Computed values

Q: What does PET-OMat-S (machine-learned potential) give for Ni2ZrGe2 in P4/nmm?
A: The E_f is -0.55 eV atom⁻¹.